Formula & Symmetry & System & Theory & Remark & Result \\
\hline
aluminum nitride (AlN) & - & $\mathrm{Ni_{Al}}$ defect, most stable configuration of each charge state & hybrid DFT (HSE06) & not checked against measurements & defect level E(0/-1) − E$_v$, hydrostatic strain with ΔV/V₀ = -1.5% 2.277 eV; defect level E(0/-1) − E$_v$, hydrostatic strain with ΔV/V₀ = +1.5% 2.180 eV; CTL (0/-1) referenced to the valence band edge, -2% in-plane biaxial strain on (001) 2.543 eV; CTL (0/-1) referenced to the valence band edge, +2% in-plane biaxial strain on (001) 1.894 eV; ε(0/-1) − E$_{VBM}$ for the lowest-energy orientation under [100] uniaxial stress at -1% strain 2.277 eV; ε(0/-1) − E$_{VBM}$ for the lowest-energy orientation under [100] uniaxial stress at +1% strain 2.153 eV \\
beta-Ga2O3 & C2/m & C on O's site, in its lowest form at each charge & hybrid DFT (HSE06) & not checked against measurements & defect level E(+4/0) − E$_v$, hydrostatic strain with ΔV/V₀ = -1.5% 2.283 eV; defect level E(+4/0) − E$_v$, hydrostatic strain with ΔV/V₀ = +1.5% 2.328 eV; CTL (+4/0) referenced to the valence band edge, -2% in-plane biaxial strain on (001) 2.365 eV; CTL (+4/0) referenced to the valence band edge, +2% in-plane biaxial strain on (001) 2.172 eV; ε(+4/0) − E$_{VBM}$ under [100] uniaxial stress at -1% strain 2.318 eV; ε(+4/0) − E$_{VBM}$ under [100] uniaxial stress at +1% strain 2.291 eV \\
ordered Hf$_{0.5}$Zr$_{0.5}$O$_2$ & Pc, monoclinic & $\mathrm{Si_{Hf}}$-$\mathrm{C_{O}}$ associate, atomically ordered alloy, global-minimum geometry for each charge state q & hybrid DFT (HSE06) & the supercell may bias an open shell's anisotropy; its two charges lie on unlike sites or axes; a charge isn't stable at this strain; not checked against measurements & defect level E(+2/+1) − E$_v$, hydrostatic strain with ΔV/V₀ = -1.5% 3.579 eV; CTL (+2/+1) referenced to the valence band edge, -2% in-plane biaxial strain on (001) 3.771 eV \\
α-alumina & - & $\mathrm{Na_{Al}}$ defect, most stable configuration of each charge state & hybrid DFT (HSE06) & the supercell may bias an open shell's anisotropy; not checked against measurements & defect level E(0/-1) − E$_v$, hydrostatic strain with ΔV/V₀ = -1.5% 1.173 eV; defect level E(0/-1) − E$_v$, hydrostatic strain with ΔV/V₀ = +1.5% 1.184 eV; CTL (0/-1) referenced to the valence band edge, -2% in-plane biaxial strain on (001) 1.172 eV; CTL (0/-1) referenced to the valence band edge, +2% in-plane biaxial strain on (001) 0.984 eV; ε(0/-1) − E$_{VBM}$ for the lowest-energy orientation under [100] uniaxial stress at -1% strain 1.184 eV; ε(0/-1) − E$_{VBM}$ for the lowest-energy orientation under [100] uniaxial stress at +1% strain 1.131 eV \\
silicon (Si) & - & $\mathrm{In_{Si}}$-$\mathrm{Al_{Si}}$ associate, most stable configuration of each charge state & hybrid DFT (HSE06) & the pair may not be bound; a charge isn't stable at this strain & defect level E(-1/-2) − E$_v$, hydrostatic strain with ΔV/V₀ = -1.5% 1.137 eV; charge transition level ε(-1/-2) relative to the VBM at -2% biaxial strain in the (001) plane, most favorable defect orientation 1.059 eV; charge transition level ε(-1/-2) relative to the VBM at +2% biaxial strain in the (001) plane, most favorable defect orientation 0.988 eV; ε(-1/-2) − E$_{VBM}$ for the lowest-energy orientation under [110] uniaxial stress at -1% strain 1.097 eV; ε(-1/-2) − E$_{VBM}$ for the lowest-energy orientation under [110] uniaxial stress at +1% strain 1.127 eV \\
m-zirconia & - & $\mathrm{Ru_{Zr}}$ defect, most stable configuration of each charge state & hybrid DFT (HSE06) & the supercell may bias an open shell's anisotropy; not checked against measurements & defect level E(+1/0) − E$_v$, hydrostatic strain with ΔV/V₀ = -1.5% 1.908 eV; defect level E(+1/0) − E$_v$, hydrostatic strain with ΔV/V₀ = +1.5% 1.916 eV; CTL (+1/0) referenced to the valence band edge, -2% in-plane biaxial strain on (001) 2.063 eV; CTL (+1/0) referenced to the valence band edge, +2% in-plane biaxial strain on (001) 1.834 eV; ε(+1/0) − E$_{VBM}$ under [100] uniaxial stress at -1% strain 1.933 eV; ε(+1/0) − E$_{VBM}$ under [100] uniaxial stress at +1% strain 1.875 eV \\
rutile germanium dioxide & - & $\mathrm{Zn_{Ge}}$ defect, most stable configuration of each charge state & hybrid DFT (HSE06) & the supercell may bias an open shell's anisotropy; not checked against measurements & defect level E(-1/-2) − E$_v$, hydrostatic strain with ΔV/V₀ = -1.5% 1.083 eV; defect level E(-1/-2) − E$_v$, hydrostatic strain with ΔV/V₀ = +1.5% 0.968 eV; CTL (-1/-2) referenced to the valence band edge, -2% in-plane biaxial strain on (001) 1.067 eV; CTL (-1/-2) referenced to the valence band edge, +2% in-plane biaxial strain on (001) 0.999 eV; ε(-1/-2) − E$_{VBM}$ under [100] uniaxial stress at -1% strain 1.037 eV; ε(-1/-2) − E$_{VBM}$ under [100] uniaxial stress at +1% strain 1.026 eV \\
gallium nitride (GaN) & - & $\mathrm{W_{Ga}}$ defect, most stable configuration of each charge state & hybrid DFT (HSE06) & not checked against measurements & defect level E(+2/+1) − E$_v$, hydrostatic strain with ΔV/V₀ = -1.5% 1.883 eV; defect level E(+2/+1) − E$_v$, hydrostatic strain with ΔV/V₀ = +1.5% 1.911 eV; CTL (+2/+1) referenced to the valence band edge, -2% in-plane biaxial strain on (001) 1.815 eV; CTL (+2/+1) referenced to the valence band edge, +2% in-plane biaxial strain on (001) 1.839 eV; ε(+2/+1) − E$_{VBM}$ for the lowest-energy orientation under [100] uniaxial stress at -1% strain 1.858 eV; ε(+2/+1) − E$_{VBM}$ for the lowest-energy orientation under [100] uniaxial stress at +1% strain 1.887 eV \\
zinc-blende SiGe & F-43m & Pd on Si's site, an ordered alloy, in its lowest form at each charge & hybrid DFT (HSE06) & the same atoms are lower as another defect; the spin is unsure; not checked against measurements & defect level E(0/-1) − E$_v$, hydrostatic strain with ΔV/V₀ = -1.5% 0.740 eV; defect level E(0/-1) − E$_v$, hydrostatic strain with ΔV/V₀ = +1.5% 0.733 eV; charge transition level ε(0/-1) relative to the VBM at -2% biaxial strain in the (001) plane, most favorable defect orientation 0.776 eV; charge transition level ε(0/-1) relative to the VBM at +2% biaxial strain in the (001) plane, most favorable defect orientation 0.486 eV; ε(0/-1) − E$_{VBM}$ for the lowest-energy orientation under [110] uniaxial stress at -1% strain 0.694 eV; ε(0/-1) − E$_{VBM}$ for the lowest-energy orientation under [110] uniaxial stress at +1% strain 0.661 eV \\
c-boron nitride & - & $\mathrm{V_{B}}$-$\mathrm{O_{N}}$ associate, most stable configuration of each charge state & hybrid DFT (HSE06) & not checked against measurements & defect level E(-1/-2) − E$_v$, hydrostatic strain with ΔV/V₀ = -1.5% 2.901 eV; defect level E(-1/-2) − E$_v$, hydrostatic strain with ΔV/V₀ = +1.5% 2.827 eV; charge transition level ε(-1/-2) relative to the VBM at +2% biaxial strain in the (001) plane, most favorable defect orientation 2.661 eV; ε(-1/-2) − E$_{VBM}$ for the lowest-energy orientation under [110] uniaxial stress at -1% strain 2.875 eV; ε(-1/-2) − E$_{VBM}$ for the lowest-energy orientation under [110] uniaxial stress at +1% strain 2.826 eV \\
o-hafnium oxide & Pca2$_1$, orthorhombic & $\mathrm{C_{O}}$-$\mathrm{C_{O}}$ associate, most stable configuration of each charge state & hybrid DFT (HSE06) & the supercell may bias an open shell's anisotropy; not checked against measurements & defect level E(+2/+1) − E$_v$, hydrostatic strain with ΔV/V₀ = -1.5% 3.378 eV; defect level E(+2/+1) − E$_v$, hydrostatic strain with ΔV/V₀ = +1.5% 3.431 eV; CTL (+2/+1) referenced to the valence band edge, -2% in-plane biaxial strain on (001) 3.409 eV; CTL (+2/+1) referenced to the valence band edge, +2% in-plane biaxial strain on (001) 3.411 eV; ε(+2/+1) − E$_{VBM}$ under [100] uniaxial stress at -1% strain 3.406 eV; ε(+2/+1) − E$_{VBM}$ under [100] uniaxial stress at +1% strain 3.402 eV \\
magnesium oxide (MgO) & - & $\mathrm{Pb_{Mg}}$ defect, most stable configuration of each charge state & hybrid DFT (HSE06) & the supercell may bias an open shell's anisotropy; not checked against measurements & defect level E(+2/+1) − E$_v$, hydrostatic strain with ΔV/V₀ = -1.5% 3.011 eV; defect level E(+2/+1) − E$_v$, hydrostatic strain with ΔV/V₀ = +1.5% 2.926 eV; CTL (+2/+1) referenced to the valence band edge, -2% in-plane biaxial strain on (001) 3.008 eV; CTL (+2/+1) referenced to the valence band edge, +2% in-plane biaxial strain on (001) 2.881 eV; ε(+2/+1) − E$_{VBM}$ under [110] uniaxial stress at -1% strain 2.953 eV; ε(+2/+1) − E$_{VBM}$ under [110] uniaxial stress at +1% strain 2.904 eV \\
3C-silicon carbide & F-43m, cubic & $\mathrm{Ni_{Si}}$ defect, most stable configuration of each charge state & hybrid DFT (HSE06) & not checked against measurements & defect level E(0/-1) − E$_v$, hydrostatic strain with ΔV/V₀ = -1.5% 0.975 eV; defect level E(0/-1) − E$_v$, hydrostatic strain with ΔV/V₀ = +1.5% 0.921 eV; charge transition level ε(0/-1) relative to the VBM at -2% biaxial strain in the (001) plane, most favorable defect orientation 1.007 eV; charge transition level ε(0/-1) relative to the VBM at +2% biaxial strain in the (001) plane, most favorable defect orientation 0.886 eV; ε(0/-1) − E$_{VBM}$ for the lowest-energy orientation under [110] uniaxial stress at +1% strain 0.924 eV \\
β-silicon nitride & P6$_3$/m, hexagonal & $\mathrm{O_{N}}$-$\mathrm{C_{Si}}$ associate, most stable configuration of each charge state & hybrid DFT (HSE06) & the supercell may bias an open shell's anisotropy; its two charges lie on unlike sites or axes; not checked against measurements & defect level E(0/-1) − E$_v$, hydrostatic strain with ΔV/V₀ = -1.5% 3.909 eV; defect level E(0/-1) − E$_v$, hydrostatic strain with ΔV/V₀ = +1.5% 3.819 eV; CTL (0/-1) referenced to the valence band edge, -2% in-plane biaxial strain on (001) 3.621 eV; CTL (0/-1) referenced to the valence band edge, +2% in-plane biaxial strain on (001) 4.121 eV; ε(0/-1) − E$_{VBM}$ for the lowest-energy orientation under [100] uniaxial stress at -1% strain 3.930 eV; ε(0/-1) − E$_{VBM}$ for the lowest-energy orientation under [100] uniaxial stress at +1% strain 3.973 eV \\
low quartz (silica) & - & $\mathrm{Bi_{Si}}$ defect, most stable configuration of each charge state & hybrid DFT (HSE06) & a doubtful state; the supercell may bias an open shell's anisotropy; not checked against measurements & defect level E(0/-1) − E$_v$, hydrostatic strain with ΔV/V₀ = -1.5% 3.263 eV; defect level E(0/-1) − E$_v$, hydrostatic strain with ΔV/V₀ = +1.5% 3.186 eV; CTL (0/-1) referenced to the valence band edge, -2% in-plane biaxial strain on (001) 3.398 eV; ε(0/-1) − E$_{VBM}$ for the lowest-energy orientation under [100] uniaxial stress at -1% strain 3.255 eV; ε(0/-1) − E$_{VBM}$ for the lowest-energy orientation under [100] uniaxial stress at +1% strain 3.180 eV \\
IGZO (InGaZnO$_4$) & P2/m, monoclinic & $\mathrm{O_{i}}$-$\mathrm{Si_{Ga}}$ associate, ordered-cation model, ground-state structure for each q & hybrid DFT (HSE06) & the pair may not be bound; the supercell may bias an open shell's anisotropy; not checked against measurements & defect level E(+2/+1) − E$_v$, hydrostatic strain with ΔV/V₀ = -1.5% 0.315 eV; defect level E(+2/+1) − E$_v$, hydrostatic strain with ΔV/V₀ = +1.5% 0.493 eV; CTL (+2/+1) referenced to the valence band edge, -2% in-plane biaxial strain on (001) 0.639 eV; CTL (+2/+1) referenced to the valence band edge, +2% in-plane biaxial strain on (001) 0.217 eV; ε(+2/+1) − E$_{VBM}$ under [100] uniaxial stress at -1% strain 0.438 eV; ε(+2/+1) − E$_{VBM}$ under [100] uniaxial stress at +1% strain 0.369 eV \\